We ran r2SCAN+rVV10 on Ca substituting for Mg (13-fold site) in Mg2Ga in P-62m (1 in 18) (remark: doubtful) and found that its electronic DOS in a window of about ±0.4 eV centered on the Fermi energy is 0.295 states/eV per atom. We ran PBEsol on a neutral sulfur vacancy in cubic HfAg3S4 in P-43m, #215 (cell size N_atoms = 32) and found that its electronic DOS in a window of about ±0.4 eV centered on the Fermi energy is 0.518 states/eV per atom. We ran r2SCAN on substitutional silver on the platinum site in tetragonal ZrMnPt2 in I4/mmm, #139 (1 of 16 replaced) and found that its electronic DOS in a window of about ±0.4 eV centered on the Fermi energy is 0.590 states/eV per atom, its spin polarization around the Fermi energy is -34.14 %, its total magnetic moment per cell is 32.65 Bohr magnetons and its highest spin magnetic moment among all atomic sites is 4.103 Bohr magnetons. We ran r2SCAN+D3(BJ) on substitutional niobium on the tantalum site in tetragonal TaAu4 in I4/mmm, #139 (1 of 5 replaced) and found that its electronic DOS in a window of about ±0.4 eV centered on the Fermi energy is 0.429 states/eV per atom. When orthorhombic Pd6Cu5Ge in Cmmm, #65 is calculated with PBEsol, the electronic DOS in a window of about ±0.4 eV centered on the Fermi energy is 0.289 states/eV per atom, the arithmetic mean of the Voigt and Reuss shear moduli is 45.61 GPa, the Young's modulus E in the Hill approximation is 126.5 GPa, the Poisson's ratio (Voigt–Reuss–Hill average) is 0.387, the polycrystalline longitudinal sound velocity is 4.774 km/s and the transverse sound velocity v_t of the polycrystalline aggregate is 2.052 km/s. We ran TASK on a neutral aluminum-on-gallium antisite (4-fold site) in tetragonal Ca2InGa3Al4 in P-4m2, #115 (cell size N_atoms = 40) and found that its electronic DOS in a window of about ±0.4 eV centered on the Fermi energy is 0.195 states/eV per atom. When tetragonal CuIn2 in I41/acd, #142 is calculated with HSE06, the electronic DOS in a window of about ±0.4 eV centered on the Fermi energy is 0.257 states/eV per atom. When a neutral germanium vacancy in monoclinic W3MoGe2Si6 in C2/m, #12 (cell size N_atoms = 36) is calculated with HSE06, the electronic DOS in a window of about ±0.4 eV centered on the Fermi energy is 0.250 states/eV per atom. We ran r2SCAN on Hf3Zr2Ti2N7 in C2/m and found that its electronic DOS in a window of about ±0.4 eV centered on the Fermi energy is 0.387 states/eV per atom. We ran LDA on substitutional cadmium on the silver site (site 3 of 3) in tetragonal ZrAg5 in P4/mmm, #123 (1 of 20 replaced) and found that its electronic DOS in a window of about ±0.4 eV centered on the Fermi energy is 0.499 states/eV per atom. We ran HSE12s on orthorhombic LaScCu4 in Cmmm, #65 and found that its electronic DOS in a window of about ±0.4 eV centered on the Fermi energy is 0.574 states/eV per atom. We ran PBEsol on tetragonal TiIr2In in I4/mmm, #139 and found that its electronic DOS in a window of about ±0.4 eV centered on the Fermi energy is 0.321 states/eV per atom, its arithmetic mean of the Voigt and Reuss shear moduli is 100.2 GPa, its Young's modulus E in the Hill approximation is 262.9 GPa, its elastic stiffness constant C11 is 320.7 GPa, its elastic stiffness constant C12 is 178.8 GPa and its elastic stiffness constant C13 is 188.1 GPa. When tetragonal Hf4FeIr3 in I4/mmm, #139 is calculated with r2SCAN, the electronic DOS in a window of about ±0.4 eV centered on the Fermi energy is 0.551 states/eV per atom, the spin polarization around the Fermi energy is 20.20 % and the highest spin magnetic moment among all atomic sites is 2.040 Bohr magnetons. We ran HSE06 on Au substituting for Ru in Ru2Al3 in I4/mmm (1 in 18) and found that its electronic DOS in a window of about ±0.4 eV centered on the Fermi energy is 0.180 states/eV per atom. We ran HSE06 on orthorhombic YZr5In6 in Immm, #71 and found that its electronic DOS in a window of about ±0.4 eV centered on the Fermi energy is 0.550 states/eV per atom. We ran r2SCAN+rVV10 on Al substituting for Ga in Y3GaN in R-3m (1 in 7) and found that its electronic DOS in a window of about ±0.4 eV centered on the Fermi energy is 0.363 states/eV per atom. When tetragonal Ag2CuSbTe4 in I-42m, #121 is calculated with PBEsol, the electronic DOS in a window of about ±0.4 eV centered on the Fermi energy is 0.467 states/eV per atom. When a neutral oxygen vacancy (next to 1 Ir) in tetragonal Ba2IrO4 in I4/mmm, #139 (cell size N_atoms = 35) is calculated with vdW-DF-cx, the electronic DOS in a window of about ±0.4 eV centered on the Fermi energy is 0.425 states/eV per atom. We ran r2SCAN on substitutional tantalum on the molybdenum site in tetragonal MoPd6Al in P4/mmm, #123 (1 of 4 replaced) and found that its electronic DOS in a window of about ±0.4 eV centered on the Fermi energy is 0.457 states/eV per atom, its spin polarization around the Fermi energy is 40.29 %, its total magnetic moment per cell is 4.054 Bohr magnetons and its highest spin magnetic moment among all atomic sites is 1.260 Bohr magnetons. When monoclinic yttrium dicarbide in C2/m, #12 is calculated with SOGGA, the electronic DOS in a window of about ±0.4 eV centered on the Fermi energy is 0.139 states/eV per atom. When the neutral carbon interstitial in monoclinic Ag2CuAl in P2/m, #10 (cell size N_atoms = 32) is calculated with HSE06, the electronic DOS in a window of about ±0.4 eV centered on the Fermi energy is 0.224 states/eV per atom. We ran PBEsol on HfNb5B4 in P4/m and found that its electronic DOS in a window of about ±0.4 eV centered on the Fermi energy is 0.413 states/eV per atom and its Nb3B2–Hf3B2 mixing energy (P4/mbm endmembers as reference) is 11.18 meV atom⁻¹. When hexagonal MgCd3B8 in P6/mmm, #191 is calculated with PBEsol, the electronic DOS in a window of about ±0.4 eV centered on the Fermi energy is 0.219 states/eV per atom and the MgB2–CdB2 mixing energy (P6/mmm endmembers as reference) is 6.655 meV atom⁻¹. We ran HSE06 on tetragonal HfZrCN in I-4m2, #119 and found that its electronic DOS in a window of about ±0.4 eV centered on the Fermi energy is 0.199 states/eV per atom.